DFT (r2SCAN) predicts that the Mg_Si substitution in the Ru(0001)/amorphous SiO$_{2}$/Ru(0001) sandwich containing 1.1 extra O per nm² (2.8 Å from the electrode's outermost atomic layer at interface 1, bonded to 4 O, 10.5×10¹³ cm⁻²) (remark: one site in one model) has a Bader electron transfer from the defect to the electrode of -0.89, a shortest bond length of the Mg atom, to O of 1.86 Å and a Q$_{Bader}$(Mg) of 1.76 e.
r²SCAN with HSE06 band edges gives the Ag$_\text{Ga}$ defect in CuAu-I AlGaAs$_{2}$ (ordered phase of the alloy) a ZPL position for electron capture by a center of charge -1 of 0.95 eV, a relaxation energy E$_{rel}$ (electron capture, initial charge -1) of 0.13 eV, a mean energy of the phonons coupled to electron capture by a center of charge -1 of 31 meV, a HR factor S, lower limit (e⁻ capture, charge state -1) of 4.3, a classical ΔE$_{b}$ for nonradiative electron capture at charge -1 of 1.26 eV and a luminescence band width at room temperature for capture of an electron by the defect with charge -1 of 0.21 eV.